Simulation summary

Mn₂NiLaN₃ (P4/nmm, #129)
functional: r2SCAN
crystallographic density D_x: 6.73 g/cm^3
E_compound − E_competing phases: 97 meV atom⁻¹
cohesive energy (E_coh): 4.93 eV/atom
DOS at the Fermi level: 0.13 per eV per atom

Mn3WO6 (R-3)
functional: LDA+U
remark: with a gain too small to trust
spin-spiral wavenumber q (generalised Bloch theorem): 168 ° per nm

AgYTeS (P3m1, #156)
functional: r²SCAN+rVV10
enthalpy of formation: -1.30 eV/atom

Mn₂GaAlAs₄O₁₆ (P1̄, #2)
functional: HSE06
net magnetization: 0.00 μB per atom

(110) Be₂NdLiF₈ surface (P2₁, #4)
functional: r2SCAN
γ_surf: 0.49 J/m^2

Ir₃BSb (P2₁/m, #11)
functional: r²SCAN+rVV10
enthalpy of formation: -0.10 eV/atom

Hf6AlP2 (P21/c)
functional: r²SCAN+rVV10
net magnetization: 0.00 μB per atom

MoNaO₂ (R3̄m, #166)
functional: r²SCAN+U
enthalpy of formation: -1.98 eV/atom

TaRhCu (Cmcm), (130) surface
functional: r2SCAN
E_vac − E_F: 4.35 eV

Mo3N4 (Pbcn)
functional: r2SCAN
mean atomic volume: 10.9 Å3/atom

Li2V(PO4)F2 (Pnma)
functional: r²SCAN+U
mean atomic volume: 10.2 Å3/atom

MnSi2 (I4/mmm)
functional: r2SCAN
mean atomic volume: 11.6 Å3/atom

TiMoFe4 (F-43m), double counting: fixed, bands: pbesol, kelvin: 600
functional: PBEsol+DMFT at 600 K with a fixed double counting
relative DMFT spectral weight of the magnetic ions at the poorer gap edge (taken as 0 for no gap or a gap set by a wide band): 0.00 %

orthorhombic lanthanum cuprate, start: r²SCAN
functional: spin-polarised G0W0 from r²SCAN
energy of the lowest unoccupied d state above the CBM (G0W0 from r2SCAN): 0.00 eV

Mg5Te4S (I-4m2)
functional: r²SCAN+rVV10
shear elastic modulus: 14 GPa
Young's modulus: 38 GPa

HgTeS₃ (P2₁, #4)
functional: r2SCAN
remark: the crystal is unstable
energy released on O₂ uptake: 3.69 eV per molecule